Calculated properties

When orthorhombic PtRu₅ in Pmmn (-0.75% biaxial strain in the (001) plane) is calculated with r2SCAN meta-GGA, the first-shell Ru bond distance (max.) is 2.738 Å and the strain perpendicular to the (001) plane is 0.530 %.
When orthorhombic Ru₂LaKO₆ in Amm2 (+3.6% biaxial strain in the (001) plane) is calculated with DFT (PBEsol), the first-shell Ru bond distance (max.) is 2.086 Å and the strain perpendicular to the (001) plane is -3.542 %.
When orthorhombic RuAsP in Pmn2₁ (-1.5% uniaxial strain along [001]) is calculated with DFT (PBE), the first-shell Ru bond distance (max.) is 2.516 Å.
We ran DFT (PBE) on monoclinic NiRuGe₂ in P2₁ (+0.5% biaxial strain in the (010) plane) and found that its first-shell Ru bond distance (max.) is 3.040 Å and its strain perpendicular to the (010) plane is -0.546 %.
When marcasite-type RuSb₂ (-1.2% biaxial strain in the (001) plane) is calculated with DFT (PBE), the first-shell Ru bond distance (max.) is 2.663 Å and the strain perpendicular to the (001) plane is 0.689 %.
When hexagonal Ru₆Ge₂Si in P6̄ (+1% biaxial strain in the (0001) plane) is calculated with DFT (PBEsol) (remark: doubtful), the first-shell Ru bond distance (max.) is 2.997 Å.
We ran r2SCAN meta-GGA on Nb2Ru4CuAl3 in Amm2 (+0.8% biaxial strain in the (010) plane) and found that its first-shell Ru bond distance (max.) is 3.134 Å and its strain perpendicular to the (010) plane is -0.717 %.
We ran DFT (PBE) on TiRu2IrO8 in P2/m (+1.6% uniaxial strain along [100]) and found that its first-shell Ru bond distance (max.) is 1.999 Å and its average Poisson strain is -0.640 %.
We ran DFT (PBE) on double perovskite RuLa₂LiO₆ (+1.5% biaxial strain in the (100) plane) (remark: not the ground state) and found that its first-shell Ru bond distance (max.) is 1.988 Å and its strain perpendicular to the (100) plane is -1.009 %.
We ran DFT (PBEsol) on monoclinic Co₃IrRu₂Ta₂ in C2/m (-1.5% biaxial strain in the (001) plane) and found that its first-shell Ru bond distance (max.) is 2.665 Å and its strain perpendicular to the (001) plane is 0.849 %.
We ran DFT (PBE) on SrHfRu2Ge2 in Pmn21 (+1% uniaxial strain along [010]) and found that its first-shell Ru bond distance (max.) is 3.182 Å and its average Poisson strain is -0.168 %.
We ran DFT (PBE) on orthorhombic GeRuSe₄ in Cmmm (at 1 GPa) and found that its first-shell Ru bond distance (max.) is 2.496 Å and its relative volume variation is -1.507 %.
When orthorhombic Ru₂RbGe₂ in Fddd (-2% biaxial strain in the (100) plane) is calculated with DFT (PBE), the first-shell Ru bond distance (max.) is 2.433 Å and the strain perpendicular to the (100) plane is 2.857 %.
We ran r2SCAN meta-GGA on monoclinic IrRu₃O₈ in C2/m (-0.75% biaxial strain in the (001) plane) and found that its first-shell Ru bond distance (max.) is 1.989 Å and its strain perpendicular to the (001) plane is 1.107 %.
We ran DFT (PBEsol) on Sr2ZrRuO6 in C2/m (-1.5% uniaxial strain along [100]) and found that its first-shell Ru bond distance (max.) is 1.975 Å and its average Poisson strain is 0.475 %.
We ran r2SCAN meta-GGA on RuRh in C2 (+1% biaxial strain in the (010) plane) and found that its first-shell Ru bond distance (max.) is 2.744 Å and its strain perpendicular to the (010) plane is -0.669 %.
We ran DFT (PBE) on monoclinic Ni₂PdRuGe₄ in Pm (+1.5% biaxial strain in the (100) plane) and found that its first-shell Ru bond distance (max.) is 2.581 Å and its strain perpendicular to the (100) plane is -1.675 %.
When RuCoNi2Al5 in Pmm2 (at 16 GPa) is calculated with DFT (PBEsol), the first-shell Ru bond distance (max.) is 2.783 Å and the relative volume variation is -9.509 %.
When monoclinic NiCo₂RuSi₈ in Cm (at 12 GPa) is calculated with r2SCAN meta-GGA, the first-shell Ru bond distance (max.) is 2.391 Å and the relative volume variation is -5.393 %.
We ran DFT (PBEsol) on orthorhombic NbRuO₄ in Cmmm and found that its first-shell Ru bond distance (max.) is 2.008 Å.
When monoclinic VRuO₄ in P2₁/c (-2% biaxial strain in the (001) plane) is calculated with DFT (PBEsol), the first-shell Ru bond distance (max.) is 1.989 Å and the strain perpendicular to the (001) plane is 1.908 %.
We ran DFT (PBE) on BaSrRu2O6 in Imm2 (+2.4% biaxial strain in the (001) plane) and found that its first-shell Ru bond distance (max.) is 2.066 Å and its strain perpendicular to the (001) plane is -1.935 %.
We ran DFT (PBEsol) on orthorhombic Co₂RuSi₆ in Immm (at 2.5 GPa) and found that its first-shell Ru bond distance (max.) is 2.425 Å and its relative volume variation is -1.269 %.
We ran DFT (PBE) on orthorhombic RhRu₅ in Pmm2 (-1% biaxial strain in the (001) plane) and found that its first-shell Ru bond distance (max.) is 2.737 Å and its strain perpendicular to the (001) plane is 0.636 %.